DFT results

Compound & Symmetry & Case & Theory & Result \\
\hline
rhombohedral Ca$_{2}$IrRh$_{3}$ intermetallic & #166 & platinum-on-iridium substitution (PtIr), substituted fraction x = 1/4 & r2SCAN & density of states within about 0.4 eV of the Fermi energy 0.938 states/eV per atom \\
tetragonal yttrium gallium silicide (Y$_{2}$GaSi$_{2}$) & #127 & neutral hydrogen interstitial defect (H$_{i}$), supercell size: 30 atoms & r²SCAN+SOC & density of states within about 0.4 eV of the Fermi energy 0.341 states/eV per atom \\
orthorhombic Fe$_{3}$Ni$_{3}$Pt$_{8}$In$_{2}$ intermetallic & #42 & - & HSE06 & density of states within about 0.4 eV of the Fermi energy 0.305 states/eV per atom; spin polarisation near the Fermi level -29.05 %; largest local magnetic moment (spin contribution) 3.737 μ_B \\
monoclinic NbZrSe$_{3}$Te & #6 & - & revTPSS & density of states within about 0.4 eV of the Fermi energy 0.512 states/eV per atom \\
Ti2Te3Se3 & Pm & - & rev-vdW-DF2 & density of states within about 0.4 eV of the Fermi energy 0.331 states/eV per atom; excess enthalpy over a mechanical mixture of P21/m TiSe$_{3}$ and P21/m TiTe$_{3}$ 1.921 meV per atom \\
tetragonal Hf$_{2}$VPd$_{9}$ intermetallic & #123 & - & r2SCAN & density of states within about 0.4 eV of the Fermi energy 0.292 states/eV per atom; spin polarisation near the Fermi level 53.45 %; largest local magnetic moment (spin contribution) 1.958 μ_B \\
PtPd14Bi & Amm2 & - & HSE06 & density of states within about 0.4 eV of the Fermi energy 1.101 states/eV per atom \\
orthorhombic Ru$_{4}$SeCl$_{9}$Br$_{2}$ & #25 & long dopant–dopant distance & r²SCAN+D3(BJ) & density of states within about 0.4 eV of the Fermi energy 0.625 states/eV per atom; pairwise interaction energy ΔE$_{int}$ (positive = repulsive) 0.083 eV \\